At the evGW0@r2SCAN level, molybdenum mercury indium fluoride (MoHgInF6) (P312, trigonal) (remark: doubtful) shows a theoretical Eg of 3.65 eV.